compound; case; functional; remark; direction-averaged clamped-strain static permittivity; out-of-plane static dielectric constant at fixed strain; mean high-frequency relative permittivity; κ along the long axis a (static, fixed strain); ε_22(0), electronic plus ionic, at fixed strain; low-frequency dielectric constant along [001], the polar axis, at constant strain
HfO2 (polar orthorhombic Pca2₁) doped with Ba on 3.12% of the cation sublattice and charge-balanced by vacancies on 1.56% of O sites; (111) film, ε_xx = ε_yy = -3%, single SQS cell (Hf31BaO63); r²SCAN; not checked against measurements; 20.8; 23.1; 4.72; 18.4; 21.1; 22.9